Nb on Sn's site next to a vacancy of Sn in rutile SnO2 [P42/mnm] (charge -3) was studied in DFT-r2SCAN, where its Bader charge of O (mean over 2 atoms 1.4 Å from the defect's centre) equals -1.11 e, its Bader charge of O (mean over 2 atoms 2.6 Å from the defect's centre) equals -1.18 e, its Bader charge of O (mean over 2 atoms 2.7 Å from the defect's centre) equals -1.28 e, its Bader charge of O (mean over 4 atoms 3.5 Å from the defect's centre) equals -1.27 e, its Bader charge of O (one atom 3.9 Å from the defect's centre) equals -1.29 e and its Bader charge of Sn (mean over 2 atoms 4.5 Å from the defect's centre) equals 2.54 e.
Within r²SCAN on r²SCAN+rVV10 geometries, an O atom (in C2H6InO3; bonded to O and In; accepting an H bond from O) of the adsorbed product of the step O-InMe2* + O3 → O-InMe(OOOMe)* (earlier: InMe3 binds at O-H and loses Me as CH4) on α-cristobalite SiO2(101) with 4.9 single silanols per nm² (coverage 0.61 per nm²) (remark: the product may have lower forms) is found to have a Bader charge of O (ground state) of -0.59 e, a Bader charge of O (with the core hole, counting its charge) of -0.31 e and an adsorbate's gain of Bader electrons with the core hole (which overstates the charge transfer) of 0.14.
Zr-site Bi in monoclinic zirconia (charge -1) was studied in DFT-r2SCAN, where its Bader charge of O (mean over 2 atoms 2.2 Å from the defect's centre) equals -1.28 e, its Bader charge of O (one atom 2.3 Å from the defect's centre) equals -1.29 e, its Bader charge of O (mean over 3 atoms 2.4 Å from the defect's centre) equals -1.34 e, its Bader charge of O (one atom 2.5 Å from the defect's centre) equals -1.35 e, its Bader charge of Zr (one atom 3.4 Å from the defect's centre) equals 2.65 e and its Bader charge of Zr (mean over 5 atoms 3.5 Å from the defect's centre) equals 2.66 e.
An oxygen–strontium divacancy (Va<sub>O</sub>–Va<sub>Sr</sub>) in tetragonal strontium titanate [I4/mcm] (charge 0, on the O site with 2 Ti at 1.96 Å and 4 Sr at 2.67 to 2.85 Å) was studied in DFT-r2SCAN, where its Bader charge of O (mean over 3 atoms 3.5 Å from the defect's centre) equals -1.32 e, its Bader charge of O (mean over 4 atoms 3.7 Å from the defect's centre) equals -1.25 e, its Bader charge of O (mean over 2 atoms 4.2 Å from the defect's centre) equals -1.24 e, its Bader charge of Sr (one atom 4.3 Å from the defect's centre) equals 1.62 e and its Bader charge of O (one atom 6.1 Å from the defect's centre) equals -1.29 e.